The etch step (*N)2(*NH)Si(NH2) + HCl(g) + H2O(g) → (*N)2(*NH)SiCl + H2O(g) + NH3(g) (HCl replacing NH2, with H2O as the proton's relay) on beta-Si3N4 (0001) surface bearing 6.0 NH2 and 6.0 NH per nm² (periodic surface cell, 1.50 nm² in area) was studied in RPBE//r2SCAN+rVV10 (remark: not checked against measurements; a proton is already shared or passed in the adsorbed state), where its total co-adsorption energy of the two molecules in the initial state, negative for binding equals -0.98 eV. the acid dissociation [Cd(H3SiO4)(H2O)5]⁺ ⇌ [Cd(H3SiO4)(OH)(H2O)4] + H⁺ in water (ligand, in any protonation state: silicate) was studied in DLPNO-CCSD(T)/CBS//B3LYP-D4 plus ωB97M-V/SMD solvation with no outer waters and a literature proton hydration energy (remark: the same calculation in ωB97M-V/SMD missed its lab check; the method's mean absolute error on like measurements is 4.4 log units), where its −log₁₀ Ka (T = 25 °C) equals 12.7. an O vacancy with added F near the interface of HfO2 on Si(001) (1.1 Å into the amorphous HfO2 from interface 1, the upper (001) face of Si against HfO2) was studied in r²SCAN (remark: one site in one model; shallow levels aren't counted; includes a wider rearrangement of the stack), where its equilibrium trap charge state with EF at Ev of Si equals 1 e and its stable charge q with the Fermi energy at the bottom of the Si conduction band equals -1 e. Within r²SCAN, an O atom (neighbours Ga at 1.87 Å (which has 4 O), Zn at 1.93 Å (4 O), In at 2.23 Å (6 O); 1.43 Å from the defect) at an O vacancy (charge +2; the missing O was bonded to 2 Ga and 1 Zn; nearest metals Zn at 2.0 Å, Ga at 2.3 Å, Ga at 2.6 Å, In at 3.0 Å and Ga at 3.7 Å) in amorphous In-Ga-Zn oxide (In:Ga:Zn = 1:4:1) (remark: such values missed their lab check; a learned potential made the glass; includes a lasting rearrangement of the glass) is found to have a ¹⁷O QCC (C_Q) of 5.43 MHz and an EFG tensor asymmetry of 0.75. an additional iridium atom in the amorphous HfAl2O5 matrix (charge state q = -1, lowest-energy site per supercell, averaged over supercells) was studied in r²SCAN (remark: a learned potential made the glass), where its atoms-in-molecules (AIM) charge on Ir equals -0.62 e and its net magnetic moment (spin) equals 0.0 μB. A C atom (in C6H18N3Zr; bonded to 3 H and N; one of 6 alike) of the adsorbed product of the step O-H* + Zr(NMe2)4 → O-Zr(NMe2)3* + HNMe2 on chlorinated α-Al2O3(0001) (5.1 terminal Cl/nm², 5.1 bridging OH/nm²) (0.73 nm⁻² coverage) was studied in HSE06 ΔSCF on r2SCAN+rVV10 geometries (remark: its lab check passed, but had no case like this; the product may have lower forms), where its BE(C 1s) relative to E_vac of the surface prior to adsorption (single-line experimental calibration) equals 292.43 eV. Within r²SCAN, an In atom (bonded to 5 O; 2.98 Å from the defect) at an O vacancy holding two H (charge +2; as one H on metal and a hydroxyl; the missing O was bonded to 4 Zn; nearest metals Zn at 1.7 Å, Zn at 2.0 Å, Zn at 2.2 Å, Zn at 2.6 Å and In at 3.1 Å) in amorphous In-Zn oxide (In:Zn = 1:5) (remark: such values missed their lab check, which had only other elements; a learned potential made the glass; includes a lasting rearrangement of the glass) is found to have a ¹¹⁵In NMR quadrupolar coupling parameter C_Q of 172 MHz and an EFG tensor asymmetry of 0.36. Ni on B's site in BN (F-43m) (charge 0, spin 3/2, about Td symmetry, nucleus: B with 4 N at 1.55 to 1.56 Å, 5.12 Å from the atom with the most spin, mean of 12 alike) was studied in HSE (remark: in a test radical the isotropic part was over 25% off the all-electron value), where its ¹¹B isotropic HFCC equals 0.22 MHz and its dipolar hyperfine coupling T of ¹¹B (A∥ = a_iso + 2T) equals 0.20 MHz. An O atom (bonded to 1 In and 3 Zn; 3.20 Å from the defect) at interstitial H (charge +1; as a hydroxyl; nearest metals Zn at 2.4 Å, In at 2.5 Å, In at 2.6 Å, In at 2.7 Å and In at 3.0 Å) in amorphous In-Ga-Zn oxide (In:Ga:Zn = 5:1:6) was studied in HSE06 on r2SCAN geometries (remark: such values missed their lab check; a learned potential made the glass; the structure isn't a minimum in HSE06; the sign means little, as η is near 1), where its ¹⁷O QCC (C_Q) equals -1.94 MHz. Vacancy-assisted Ge migration in B2 Ti1 (P6/mmm, hexagonal) (substitutional on the Ti site, paired with a Ti vacancy, chemical potentials limited by the elemental phases or spontaneous vacancy formation, competing compounds neglected) was studied in RPBE on r2SCAN geometries (remark: the same calculation in r2SCAN missed its lab check; may not be converged with the cell's size; diffusion in real samples may be far faster), where its Q with thermal equilibrium vacancies (Ti-rich limit) equals 8.86 eV and its Q with thermal equilibrium vacancies (B-rich limit) equals 5.75 eV. Within r2SCAN with HSE06 band edges, substitutional Nb on the Sc site in Al7 N8 Sc1 (Cm, monoclinic) (alloy with ordered site occupancies) (remark: less sure for a partly filled d or f shell; the host's gap may be too narrow) is found to have an E(+1/+2) - E_VBM of 3.18 eV, an E_CBM - E(+1/+2) of 2.17 eV, an E(0/+1) - E_VBM of 3.89 eV, an E_CBM - E(0/+1) of 1.46 eV, an E(−1/0) - E_VBM of 5.16 eV and an E_CBM - E(−1/0) of 0.19 eV. One impact of a neutral 35 eV Ar atom on Si0.5Ge0.5(100)-2×1 passivated with one chlorine atom per dimer atom (normal incidence, aimed at a point 0.1 Å from the middle of the widest gap between the top atoms, trajectory passing 1.85 Å from a Ge atom 1.2 Å below the top and 0.23 Å from a Ge atom 2.5 Å below the top, slab at 0 K, depth measured down from the host's highest atom, negative above it) was studied in r2SCAN molecular dynamics (remark: the slab is thin for this impact; one trajectory, not a mean), where its instantaneous depth of the bombarding particle 234.2 fs into the trajectory equals -5.09 Å. diffusion of the pair of substitutional Mg and a vacancy on Al sites along the Σ5 (210)[001] symmetric tilt grain boundary in L12 Al3Sc was studied in GGA-PBEsol (remark: not checked against measurements), where its barrier height for diffusive migration along [001] equals 0.78 eV, its barrier height for diffusive migration along [1-20] equals 1.10 eV, its lowest-direction migration energy relative to bulk equals -0.24 eV and its migration barrier in the easiest direction minus the bulk's, plus the segregation energy equals -1.37 eV. O_i in a-In-Ga-Zn-O (In:Ga:Zn = 2:1:2) (q = -1, d(O–In) = 2.05, 2.08, 2.15 Å) was studied in r²SCAN (remark: a learned potential made the glass), where its net Bader charge of that oxygen atom equals -1.15 e. The band of the bend of OH bonded to two Hf (the 3rd highest in wavenumber of 5 such; one mode per cell) at the reacting site before the step O-HfCl3* + H2O → O-HfCl2(OH)* + HCl (earlier: HfCl4 binds at O-H and loses Cl as HCl) on amorphous HfO2 with 6.7 OH per nm² (1.2 nm² cell) was studied in GGA-PBEsol (remark: such values missed their lab check in r2SCAN+rVV10; one small patch, and a learned potential made the glass), where its harmonic normal-mode frequency equals 868 1/cm. The reaction As2(g) → As2* (adsorption of a growth species) on clean GaSb(110) (1.58 nm² cell) was studied in rev-vdW-DF2//r2SCAN+rVV10 (remark: not checked against measurements; includes a rearrangement of the surface), where its E_ads (negative for exothermic adsorption) equals -1.41 eV. Substitutional Y on the Ba site in rhombohedral BaTiO3 (R3m, rhombohedral) was studied in r2SCAN with HSE06 band edges (remark: a further charge may be stable; this method missed its lab check), where its max. stable charge state q equals 1 e and its lowest stable charge state equals 0.00 e. Within r²SCAN, vacancy-assisted La migration in N1 V1 (P-6m2, hexagonal) (V-site substitutional–vacancy pair, vacancy also on the V site) (remark: this method missed its lab check; a structure wasn't relaxed in its final electronic state) is found to have a diffusion activation energy at constant vacancy concentration of 1.06 eV. An O atom (bonded to 4 Zn; 3.21 Å from the defect) at an O vacancy with one H 2.1 Å away (charge -1; as H on metal; the missing O was bonded to 1 In and 3 Zn; the metals nearest to the vacant site are Zn at 1.6 Å, Zn at 1.9 Å, In at 2.0 Å, Zn at 2.7 Å and Zn at 3.3 Å) in amorphous mixed oxide of indium, gallium and zinc in the atomic proportions 3:1:1 was studied in LAK on r2SCAN geometries (remark: such values missed their lab check; a learned potential made the glass; it may ionize in a larger cell; metals trap two of the electrons, and in HSE06 such forms are almost never as stable as charge +1), where its ¹⁷O QCC (C_Q) equals 1.84 MHz. Within rev-vdW-DF2//r2SCAN+rVV10, the reaction O-H* + SiMe3(NHSiMe3) → O-SiMe3* + SiMe3(NH2) (first ligand exchange) on OH-terminated amorphous InGaZnO4 (6.9 OH nm⁻²) (simulation box cross-sectional area: 1.16 nm2) (remark: r2SCAN+rVV10 missed its lab check on barriers; one patch of a glass that a learned potential made) is found to have an energy barrier relative to the adsorbed reactants of 1.04 eV, a ΔE‡ relative to separated reactants of -0.17 eV, an activation barrier for the reverse reaction, starting from the adsorbed products of 1.54 eV and an overall Ea (max. rise from any state to a later state, incl. desorption) of 1.04 eV. Within HSE, Ga on Al's site near the interface of amorphous Al2O3 on amorphous In3GaZn2O8 (5.1 Å into the amorphous Al2O3 from interface 1, at a site bonded to 5 O) (remark: one site in one model; shallow levels aren't counted) is found to have a q for E_VBM ≤ EF ≤ E_CBM in a-In3GaZn2O8 of 0.00 e. Within harmonic transition-state theory on optB88-vdW//rev-vdW-DF2, CH2C(CH)O* → CH2C(C)O* + H* on Al/Ru-terminated RuAl(110) (remark: the same calculation in rev-vdW-DF2 missed its lab check on barriers) is found to have a lg(k_fwd/s⁻¹) at 200 °C of 5.7, a lg(k_fwd/s⁻¹) at 300 °C of 7.0, a lg(k_fwd/s⁻¹) at 400 °C of 8.0 and a log10 kb (s⁻¹ per site, unit coverages) at 300 °C of 6.4. Within G0W0@ωB97X-D3(BJ)//ωB97X-D3(BJ), gaseous InMe2(iPr-amd) (name: (N,N'-diisopropylacetamidinato)dimethylindium) (remark: not checked against measurements) is found to have an ionisation energy of occupied level 20, counted from the highest, degenerate levels grouped of 18.7 eV, an ionisation energy of occupied level 21, counted from the highest, degenerate levels grouped of 20.1 eV, an ionisation energy of occupied level 22, counted from the highest, degenerate levels grouped of 21.0 eV, an ionisation energy of occupied level 23, counted from the highest, degenerate levels grouped of 22.3 eV, an ionisation energy of occupied level 24, counted from the highest, degenerate levels grouped of 22.9 eV and an ionisation energy of occupied level 25, counted from the highest, degenerate levels grouped of 23.0 eV. Within r2SCAN+rVV10, the reaction Ga-O + HF → Ga-F + H-O of one molecule with one Ga-O bond in Ga2O3 glass (in the product state for one representative 1.9 Å Ga–O bond, attacked Ga initially coordinated by 4 O, leaving O by 3 Ga at 101° and 137° to that bond) (remark: a learned potential made the glass; other bonds change too; the molecule falls apart with no barrier) is found to have a Bader charge on Ga at the site of attack of 1.96 e, a Bader charge of the leaving oxygen of -1.32 e, a partial charge (Bader) on the molecule's F of -0.79 e and a Bader charge on the transferred H atom of 0.65 e.